Computed values

Q: What does DFT (r2SCAN) give for neutral Cd_{Zn} in ordered Cd0.5Zn0.5O (P-4m2, tetragonal) (32-atom supercell, referenced to the pure elements)?
A: The formation energy E_f is 1.06 eV.